Simulation summary

* Cu in Fm-3m, cleavage through a sheet of Mg on Cu sites in the (100) plane, 3.92 Mg per nm² or 1 per 4 primitive cells of the plane, neutral cell, cut between atomic planes 1.79 Å apart: r2SCAN (remark: this method missed its lab check) change in relaxed work of separation per Mg atom (bulk-to-surface segregation energy, negative if embrittling) -0.71 eV, relative change in relaxed W_sep vs. the pure crystal -12.8 %